Computed values

DFT (LDA) run on B2NP (R3m, no. 160) finished: elastic constant C44 = 186.1 GPa
GLLB-SC run on TiF2Br2 (Cmmm, no. 65) finished: hole mass (harmonic mean over directions) = 1.187 m_e
DFT-PBEsol run on thortveitite-type Y2Si2O7 finished: bulk modulus = 145 GPa; vs experiment: Y2Si2O7 (γ, P21/c): bulk modulus = 112 GPa (ceramic)
PBEsol+D3 run on CdZn3S2Se2 (Cmm2), +2.4% biaxial strain in the (100) plane finished: volume = 22.4 Å³ per atom
PET-OMat-S+D3(BJ) (machine-learned potential) run on Bi2Te2Se (R-3m, no. 166), -1% biaxial strain in the (0001) plane finished: volume = 31.5 Å³ per atom
r²SCAN+D3(BJ) run on CuAlO2 (I4mm, no. 107), at 8 GPa finished: lattice constant a = 3.675 Å, lattice constant c = 6.575 Å, density = 4.581 g/cm³, mean distance to the nearest neighbour = 1.881 Å; vs experiment: CuAlO2 (rhombohedral, R-3m) at ambient pressure: density = 5.104 g/cm³ (X-ray)
DFT-PBEsol run on Fe9CoPd2 (P4/mmm, no. 123), +0.75% biaxial strain in the (001) plane finished: magnetic moment = 2.21 μB per atom
DFT (LDA) run on ScGa3O6 (R3, no. 146) finished: hole mass (harmonic mean over directions) = 1.820 m_e
DFT (LDA) run on ordered InP0.2As0.8 (I-4m2, no. 119), +3% uniaxial strain along [110] finished: energy relative to the unstrained cell = 4.024 meV/atom, uniaxial stress, positive in tension = 1.655 GPa
DFT-PBEsol run on KCaWNbO6 (F-43m, no. 216), at 2.5 GPa finished: calculated band gap = 0.00 eV
DFT-PBE run on CoRhAl6 (P-6m2, no. 187) finished: density = 4.534 g/cm³, mean distance to the nearest neighbour = 2.474 Å, lattice constant a = 4.222 Å, lattice constant c = 7.681 Å, mean distance from the Rh site to its 11 nearest neighbours = 2.655 Å
MACE-MPA-0 (machine-learned potential) run on InGaAlSb3 (P3m1, no. 156), +3.6% uniaxial strain along [11-20] finished: volume = 32.3 Å³ per atom